Computed values

1. TiAl₃(001)/cubic TaN(100) interface, coincidence cell 2: r2SCAN+rVV10 interfacial work of separation 2.77 J/m^2, minimum distance across the interface d_min 2.15 Å, contact potential difference (CPD) 1.31 eV
2. SiO₂(100) (I4̄2d)/ScNiSb(110) stack: r2SCAN+rVV10 with HSE06 band edges valence band discontinuity ΔE_v (positive if higher in the film) -4.82 eV, conduction band discontinuity ΔE_c (positive if higher in the film) 2.65 eV
3. (230)-oriented Cd₄OS₃ surface [Pmn2₁]: DFT-r2SCAN surface energy σ 0.48 J/m^2
4. PbSe(100) covered by ThTe(100): r2SCAN+rVV10 with HSE06 band edges (remark: this method failed a lab check: a barrier's change between two metals on one substrate) Schottky barrier Φ_p 0.402 eV
5. WS₂(0001)/PbO(100) stack: r2SCAN+rVV10 with HSE06 band edges valence band discontinuity ΔE_v (positive if higher in the film) 0.224 eV, conduction band discontinuity ΔE_c (positive if higher in the film) -1.17 eV
6. Fm-3m LaP(100) on Pnma GeS(100): r2SCAN+rVV10 with HSE06 band edges valence band discontinuity ΔE_v (positive if higher in the film) 0.117 eV, conduction band discontinuity ΔE_c (positive if higher in the film) -1.50 eV
7. interface of Al₀.₂₅Ga₀.₇₅As₀.₈₇₅P₀.₁₂₅ with AlAsP (P fraction 0.3125) on AlAs₀.₆₈₇₅P₀.₃₁₂₅(001): HSE06 with spin–orbit coupling conduction band discontinuity ΔE_c (positive if higher in the second layer) -0.327 eV, valence band discontinuity ΔE_v (positive if higher in the first layer) 0.543 eV, calculated E_g(first layer) 1.79 eV, calculated E_g(second layer) 2.01 eV
8. NaInSe₂(101̄4)/Zn₂SnO₄(010) [spinel (110)] stack: r2SCAN+rVV10 with HSE06 band edges valence band discontinuity ΔE_v (positive if higher in the film) 0.867 eV, conduction band discontinuity ΔE_c (positive if higher in the film) -0.167 eV
9. LaTaO₄(001)/AlGaN₂(100) [wurtzite (11-20)] interface: r2SCAN+rVV10 interfacial work of separation 1.59 J/m^2, minimum distance across the interface d_min 1.78 Å, interface dipole -0.805 eV
10. Au₂S bilayer: r2SCAN+rVV10 (remark: this method failed a lab check: work of separation) work of adhesion 0.360 J/m^2
11. GeAsSe(001)/cubic HfO₂(110) interface: r2SCAN+rVV10 interfacial work of separation 0.468 J/m^2, minimum distance across the interface d_min 2.98 Å, interface dipole -0.285 eV
12. P-6m2 MoP(10-10) on Pnma SrV2O6(100): r2SCAN+rVV10 minimum distance across the interface d_min 1.56 Å, interface dipole -0.931 eV
13. Ni(001) on NaF(001) (rock salt structure): r2SCAN+rVV10 (remark: this method failed a lab check: a work of adhesion's change between two substrates) interfacial work of separation 0.460 J/m^2, work of adhesion (limited to the metal's work of cohesion) 0.456 J/m^2, contact angle 148 degrees
14. Ta(110) on AlF₃(112̄0): r2SCAN+rVV10 equilibrium interfacial distance d_0 2.17 Å
15. P6/mmm ThIr5(10-10) on P21/c HfO2(10-1): r2SCAN+rVV10 minimum distance across the interface d_min 2.17 Å, interface dipole -0.149 eV
16. Ar(100)/AlN(112̄0) stack: r2SCAN+rVV10 with HSE06 band edges valence band discontinuity ΔE_v (positive if higher in the film) -4.78 eV, conduction band discontinuity ΔE_c (positive if higher in the film) -0.0155 eV
17. Zn(101̄0)–monolayer WSi₂N₄ interface: r2SCAN+rVV10 with HSE06 band edges (remark: this method failed a lab check: a barrier's change between two contacts, against spectra) Schottky barrier Φ_n 1.16 eV, Schottky barrier Φ_p 1.54 eV
18. interface of In₀.₁₈₇₅Al₀.₁₂₅Ga₀.₆₈₇₅As₀.₈₁₂₅P₀.₁₈₇₅ with In₀.₁₂₅Ga₀.₈₇₅As₀.₈₁₂₅P₀.₁₈₇₅ on GaAs(001): HSE06 with spin–orbit coupling conduction band discontinuity ΔE_c (positive if higher in the second layer) -0.0766 eV, valence band discontinuity ΔE_v (positive if higher in the first layer) -0.0445 eV, calculated E_g(first layer) 1.42 eV, calculated E_g(second layer) 1.30 eV
19. Zr₃Al₃C₅(0001)/Mg₃NF₃(100) interface: r2SCAN+rVV10 (remark: this method failed a lab check: work of separation) interfacial work of separation 1.24 J/m^2
20. hexagonal CdS(0001)A covered by Cr₂AlC(0001): r2SCAN+rVV10 with HSE06 band edges (remark: this method failed a lab check: a barrier's change between two metals on one substrate) Schottky barrier Φ_n 0.432 eV, Schottky barrier Φ_p 1.76 eV
21. Ni₃Ge(100)/K₂SnCl₆(100) interface, coincidence cell 2: r2SCAN+rVV10 minimum distance across the interface d_min 2.33 Å, interface dipole 1.30 eV
22. P63/mmc AuSn(10-10) on P6/mmm SrPd5(10-10), fit 2: r2SCAN+rVV10 interfacial work of separation 2.95 J/m^2, minimum distance across the interface d_min 2.53 Å, contact potential difference (CPD) -0.923 eV
23. Pm-3m TmMg(100) on I-42m Cu2ZnGeS4(001): r2SCAN+rVV10 (remark: this method failed a lab check: work of separation) interfacial work of separation 3.38 J/m^2
24. F-43m NbRuSb(110) on Fm-3m GeTe(110): r2SCAN+rVV10 with HSE06 band edges valence band discontinuity ΔE_v (positive if higher in the film) -0.424 eV, conduction band discontinuity ΔE_c (positive if higher in the film) 0.287 eV
25. Ni(111) on SiO2(110) (rutile structure): r2SCAN+rVV10 (remark: this method failed a lab check: a work of adhesion's change between two substrates) interfacial work of separation 1.12 J/m^2, work of adhesion (limited to the metal's work of cohesion) 1.12 J/m^2, contact angle 123 degrees [measured: Ni on SiO2: work of adhesion = 1.02 J/m² (liquid metal, sessile drop)]
26. amorphous Si1O1.71N0.19 on 4H-SiC: dielectric-dependent PBE0 (remark: a learned potential made the glass) calculated energy gap of the insulator 8.55 eV
27. ZnRh₂O₄(111) covered by Ti₂AlN(0001): r2SCAN+rVV10 with HSE06 band edges (remark: this method failed a lab check: a barrier's change between two metals on one substrate) Schottky barrier Φ_n 0.789 eV, Schottky barrier Φ_p 2.14 eV
28. PbO on GaS: r2SCAN+rVV10 with HSE06 band edges conduction band discontinuity ΔE_c (positive if higher in the top layer) 1.72 eV
29. WN(0001)/Pd₂₀Te₇(101̄1) interface: r2SCAN+rVV10 interfacial work of separation 4.46 J/m^2, minimum distance across the interface d_min 2.63 Å, contact potential difference (CPD) 0.427 eV
30. V(110)/TiAl(101) interface: r2SCAN+rVV10 interfacial work of separation 4.61 J/m^2, minimum distance across the interface d_min 2.59 Å, contact potential difference (CPD) 0.537 eV
31. hexagonal Si₃N₄(0001)/YCuS₂(001) stack: r2SCAN+rVV10 with HSE06 band edges valence band discontinuity ΔE_v (positive if higher in the film) 0.591 eV, conduction band discontinuity ΔE_c (positive if higher in the film) 3.73 eV
32. a-Al₂O₃ covered by Hf₃Zr: DFT-r2SCAN (remark: a learned potential made the glass) work function of the separated electrode 3.45 eV, unrelaxed work of adhesion 4.26 J/m^2